DFT results

OH-covered amorphous SiO$_2$ (4.1 nm⁻²), etch step (*O)3Si(OH) + HBr(g) → (*O)3SiBr + H2O(g) (HBr replacing OH), at one SiO₄ unit with initial-state Si–O distances of 1.59, 1.61, 1.64 and 1.65 Å, lateral cell area 1.45 nm² by r2SCAN+rVV10 (remark: one patch of a glass that a learned potential made; one site of one small amorphous model; the surface is metastable, as it has a lower form) -> bond length of the newly formed Si–Br bond in the product state 2.18 angstrom
OH/H-terminated Si(100)-(2×1), one OH and one H per dimer, with the OH groups all on one side of the row, etch step (*Si)2(*SiH)Si(OH) + HBr(g) → (*Si)2SiBr(OH) + *SiH2 (HBr breaking the Si-Si dimer bond), 1.18 nm^2 surface supercell by r2SCAN+rVV10 -> bond length of the newly formed Si–Br bond in the product state 2.26 angstrom, bond length of the newly formed Si–H bond in the product state 1.48 angstrom